First-principles data

## LaMnCuGe₂ (space group #119)
DFT (r2SCAN) results
⟨V_Bader⟩(La): 22.0 Å³
⟨V_Bader⟩(Mn): 13.9 Å³
⟨V_Bader⟩(Cu): 15.3 Å³
⟨V_Bader⟩(Ge): 21.7 Å³

## C12H12N2Te2 (space group P-1)
r2SCAN+rVV10 results
⟨V_Bader⟩(C): 10.1 Å³
⟨V_Bader⟩(H): 6.7 Å³
⟨V_Bader⟩(N): 14.7 Å³
⟨V_Bader⟩(Te): 38.4 Å³

## K₂IrTe₃O₁₂ (space group #12)
DFT (r2SCAN) results
⟨V_Bader⟩(K): 22.4 Å³
⟨V_Bader⟩(Ir): 12.2 Å³
⟨V_Bader⟩(Te): 8.6 Å³
⟨V_Bader⟩(O): 14.4 Å³

## BaAg₂ZrF₈ (space group #10)
DFT (r2SCAN) results
⟨V_Bader⟩(Ag): 20.6 Å³
⟨V_Bader⟩(Ba): 24.4 Å³
⟨V_Bader⟩(Zr): 9.9 Å³
⟨V_Bader⟩(F): 14.7 Å³

## BaNiP (space group #64)
DFT (r2SCAN) results
⟨V_Bader⟩(Ba): 26.9 Å³
⟨V_Bader⟩(Ni): 15.8 Å³
⟨V_Bader⟩(P): 24.8 Å³

## PdAg₂Zn₅ (space group #139)
DFT (r2SCAN) results
⟨V_Bader⟩(Pd): 17.9 Å³
⟨V_Bader⟩(Ag): 17.3 Å³
⟨V_Bader⟩(Zn): 13.1 Å³

## FeNi₃Pd (space group #2)
DFT (r2SCAN) results
⟨V_Bader⟩(Fe): 10.4 Å³
⟨V_Bader⟩(Ni): 11.2 Å³
⟨V_Bader⟩(Pd): 14.8 Å³

## Mo(O₂)F₅ (space group #71)
r2SCAN+rVV10 results
⟨V_Bader⟩(Mo): 9.2 Å³
⟨V_Bader⟩(O): 15.5 Å³
⟨V_Bader⟩(F): 15.5 Å³

## Zr₂FeSb (space group #11)
DFT (r2SCAN) results
⟨V_Bader⟩(Zr): 16.3 Å³
⟨V_Bader⟩(Fe): 19.9 Å³
⟨V_Bader⟩(Sb): 28.9 Å³

## CaV₂O₄ (space group #14)
r2SCAN+U results
⟨V_Bader⟩(Ca): 10.7 Å³
⟨V_Bader⟩(V): 8.0 Å³
⟨V_Bader⟩(O): 11.9 Å³

## Ca₂GaSi (space group #38)
DFT (r2SCAN) results
⟨V_Bader⟩(Ca): 15.5 Å³
⟨V_Bader⟩(Ga): 33.1 Å³
⟨V_Bader⟩(Si): 35.7 Å³

## Rb2AgSnBr5 (space group Cmc21)
r2SCAN+rVV10 results
⟨V_Bader⟩(Rb): 27.6 Å³
⟨V_Bader⟩(Ag): 24.0 Å³
⟨V_Bader⟩(Sn): 24.1 Å³
⟨V_Bader⟩(Br): 38.5 Å³